Computed values

According to AM05, tetragonal LaBiAl2O6 [P4/mmm, no. 123] has a calculated Eg (direct) of 3.199 eV.